Crystal; Space group; Case; Functional; Volume [Å³ per atom]
cubic CrRh3; Pm-3m; +1.2% [111] uniaxial strain; PBEsol; 13.2